HSE12 predicts that a (100)-oriented orthorhombic TaTi surface (Cmmm, #65) (thickness t = 4.6 Å) has a vacuum work function of 4.59 eV.
HSEsol+SOC gives orthorhombic SnCuNi2 (Pmmm, #47) a density of states N(E) averaged over approximately EF ± 0.4 eV of 0.388 states/eV per atom.
r2SCAN predicts that the (100) surface of NiAg2Al4 (I4mm) (7.1 Å film) (remark: doubtful: the cells may differ in a second way, such as a distortion that only some of them made, so their differences needn't come from the stated change) has a density of states N(E) averaged over approximately EF ± 0.2 eV of 0.348 states/eV per atom.
SevenNet-0 (machine-learned potential) predicts that Ga2GeSe (I-42d) has a heat of formation of -0.30 eV atom⁻¹.
r²SCAN+D3(BJ) predicts that K substituting for Ba in NaBa4B3N6 (Im-3m) (1 in 16) (remark: doubtful: the moment doesn't fit the electron count, so bands are partly filled on this k-mesh) has a total spin magnetic moment of the cell of 0.728 Bohr magnetons and a maximum site-projected spin moment of 0.019 Bohr magnetons.
PBEsol predicts that trigonal SnPd3Mg2 (P-3m1, #164) has a cell volume per atom of 16.1 Å3/atom.
r²SCANh predicts that a neutral Se-on-S antisite (site 2 of 2) in Cd5ZnS2Se4 (Cm) (36-atom cell) has a calculated largest eigenvalue gap in the neighborhood of the Fermi level of 1.863 eV and a calculated energy gap between occupied and unoccupied states of 1.863 eV.
r²SCAN+D4 gives an As atom occupying a S lattice site (next to 2 Ac, 1 La and 3 Rb) in monoclinic LaAcRb2S4 (P2/m, #10) (1 of 16 replaced) a ΔE_sub of 3.49 eV.